DFT results

bare AlN(10-10)
functional: HSE06+D3(BJ)//r²SCAN+rVV10
remark: a thin slab's edges, which may be those of its other face
valence band maximum relative to the vacuum level: -6.30 eV
conduction band minimum relative to the vacuum level: -2.43 eV